BaSi7P10 (P1) was studied in PBEsol, with HSE06's band energies, where its acoustic phonons' share of the electrons' resistance, to the nearest 5% equals 25 %, its momentum relaxation time of electrons equals 40 fs, its electron mobility from full matrix elements, along the best axis equals 270 cm²/(V s), its size of the Seebeck coefficient with 10¹⁸ electrons per cm³, by that model equals 380 μV/K, its electrons' density-of-states mass on HSE06's bands equals 0.48 mₑ and its size of the Seebeck coefficient with 10¹⁸ holes per cm³, by that model equals 540 μV/K.
Within r²SCAN, Zn2Si2AsP3 (C2) is found to have a magnetic moment of 0.00 μB per atom.
GaMg2AgTe4 (I-42m) was studied in r²SCAN, where its lattice thermal conductivity in its best direction at 300 K by the Boltzmann equation in r2SCAN equals 2.75 W/(m K) and its rise in the lattice thermal conductivity in r2SCAN at 300 K with one isotope of each element equals 1.36 %.
Al4Ta2Sc (I4/mmm) was studied in r²SCAN, where its shear modulus equals 90 GPa and its Young's modulus equals 221 GPa.
Within r2SCAN+rVV10, AlSe (P6_3/mmc) is found to have a lattice thermal conductivity along a at 300 K by the Boltzmann equation in r2SCAN of 35.13 W/(m K), a lattice thermal conductivity along b at 300 K by the Boltzmann equation in r2SCAN of 35.13 W/(m K), a lattice thermal conductivity along c at 300 K by the Boltzmann equation in r2SCAN of 2.00 W/(m K), a free path beyond which half of the heat is carried at 300 K by the Boltzmann equation in r2SCAN of 99.8 nm, a mean lattice thermal conductivity with one isotope of each element at 300 K by the Boltzmann equation in r2SCAN of 27.57 W/(m K) and a share of the heat-carrying phonons' scattering that is by four-phonon collisions at 300 K by the Boltzmann equation in r2SCAN of 10.8 %.
Within HSE, GaBeCuSe3 (Cm) is found to have a theoretical band gap of 1.85 eV.
Within HSE, UY6O12 (R-3) is found to have a formation energy of -3.70 eV per atom.
Within r2SCAN with independent particles and r2SCAN0's gap, at 589 nm, IrAgF7 (Pnma) (gap: own, wavelength: 589, thickness: 500) is found to have a refractive index at 589 nm, if that lies below the direct gap of 2.07 and a birefringence at 589 nm, if that lies below the direct gap of 0.522.
Tm3Al5O12 (Ia-3d) was studied in r²SCAN, where its electronic permittivity by r2SCAN equals 3.37.
antiperovskite AlLu3C (Pm-3m) was studied in r²SCAN, where its density equals 8.92 g/cm³, its energy above competing phases equals -109 meV/atom, its cohesive energy equals 5.42 eV/atom and its states at Fermi level equals 0.09 per eV per atom.
Within r²SCAN, the (30-31) surface of LaMn2Ni3 (P6/mmm) is found to have a work function of 3.51 eV.
MgSr2BaSi2O8 (P-3m1) was studied in HSE, where its theoretical band gap equals 6.66 eV.